Computed values

added helium atom in amorphous Ti35Si22N43, mean over cells, without zero-point energy
functional: PBEsol on rescaled r2SCAN geometries
remark: not checked against measurements; the glass itself settled at a site, which makes this unsure; a most stable site has a host atom moved to another place, and a lower one may have been missed; a lowest site has an imaginary mode, so a lower one may exist; for H in metallic glasses such barriers are mostly above the measured ones; a learned potential made the glass
activation energy for diffusion: 2.15 eV

added chlorine atom in amorphous W2C, in one cell, at the highest saddle of the easiest endless path, with nearby atoms W 2.28, W 2.35, W 2.35, W 2.40, C 2.41, C 2.48, W 2.88 Å away, without zero-point energy
functional: PBEsol on rescaled r2SCAN geometries
remark: not checked against measurements; a site's energy may be too low, if the glass itself settled; a most stable site has a host atom moved to another place, and a lower one may have been missed; for H in metallic glasses such barriers are mostly above the measured ones; a learned potential made the glass
activation energy for diffusion: 3.78 eV

an extra B atom in amorphous WN, in one cell, at the highest saddle of the easiest endless path, with nearby atoms N 1.46, W 2.07, W 2.15, W 2.39 Å away, without zero-point energy
functional: r²SCAN
remark: not checked against measurements; a most stable site has a host atom moved to another place, and a lower one may have been missed; an unconverged hop may be higher; for H in metallic glasses such barriers are mostly above the measured ones; a learned potential made the glass
activation energy for diffusion: 3.42 eV